With r2SCAN ΔSCF on r2SCAN+rVV10 geometries, we obtain for a surface In atom (bonded to 3 P, and to N of the adsorbate; 0.1 Å below the adsorbate-free surface's top heavy atom) beside the adsorbed product of the step Ti(NMe2)4 → Ti(NMe2)3* + NMe2* on bare InP(110) surface (areal coverage of 0.68 per square nanometer) (remark: its lab check passed, but had no case like this; the product may have lower forms) a core-level In 3d5/2 binding-energy shift (relative to the substrate's own line) of -0.29 eV, an initial-state part of the In 3d5/2 shift (relative to the substrate's own line) of -0.54 eV and a final-state (screening) part of the In 3d5/2 shift (relative to the substrate's own line) of 0.25 eV.
Calculations on an In atom (in C2H6InO; bonded to O and C, and to 2 O of the surface) of the adsorbed product of the step O-InMe2* + H2O2 → O-InMe(OMe)* + H2O (earlier: InMe3 binds at O-H and loses Me as CH4) on hydroxylated bixbyite In2O3(111) surface with 3.4 bridging OH groups per nm² (areal coverage of 0.56 per square nanometer) with r2SCAN ΔSCF on r2SCAN+rVV10 geometries (remark: its lab check passed, but had no case like this; the product may have lower forms) yield a core-level In 3d5/2 binding-energy shift (relative to the substrate's own line) of 0.97 eV, an initial-state part of the In 3d5/2 shift (relative to the substrate's own line) of 0.59 eV and a final-state (screening) part of the In 3d5/2 shift (relative to the substrate's own line) of 0.38 eV.
Calculations on an In atom (in CH3In; bonded to C, and to 3 O of the surface) of the adsorbed product of the step O-H* + O-InMe2* → (O)2InMe* + CH4 (earlier: InMe3 binds at O-H and loses Me as CH4) on hydroxylated (0001) surface of α-Al2O3 with a bridging OH density of 15.3 nm⁻² (areal coverage of 0.73 per square nanometer) with PBEsol ΔSCF on r2SCAN+rVV10 geometries (remark: not checked against measurements; the product may have lower forms) yield a core-level In 3d5/2 binding-energy shift (relative to In bonded to 3 C in gaseous InMe3) of -1.95 eV.
With HSE06 ΔSCF on r2SCAN+rVV10 geometries, we obtain for an In atom (in CH3In; bonded to C, and to 4 O of the surface) of the adsorbed product of the step O-H* + O-InMe2* → (O)2InMe* + CH4 (earlier: InMe3 binds at O-H and loses Me as CH4) on hydroxylated rutile SnO2(110) with 4.7 terminal and 4.7 bridging OH per nm² (areal coverage of 0.78 per square nanometer) (remark: not checked against measurements; the product may have lower forms) a core-level In 3d5/2 binding-energy shift (relative to In bonded to 3 C in gaseous InMe3) of -0.10 eV.